- cubic Zn2AuMg (space group #225): GGA-PBEsol (remark: without LO-TO splitting) highest phonon wavenumber at q = 0 (without LO–TO splitting) 250 cm-1
- TlNaI2 (space group P4/mmm), on the lattice of TlInI2: MACE-MPA-0 (machine-learned potential) (remark: without LO-TO splitting) highest phonon wavenumber at q = 0 (without LO–TO splitting) 117 cm-1